Ga2Al2PSb3 (Amm2); GGA-PBEsol; bulk elastic modulus: 58 GPa